First-principles data

rhombohedral Rb₂Sn₂O₃ [R-3m] (+1% biaxial strain in the (0001) plane) was studied in GGA-PBE, where its lattice strain Δd/d_0 of the (0001) planes equals -0.224 %.
hexagonal ZnTe [P6₃mc] (-2% biaxial strain in the (0001) plane) was studied in GGA-PBEsol, where its lattice strain Δd/d_0 of the (0001) planes equals 1.240 %.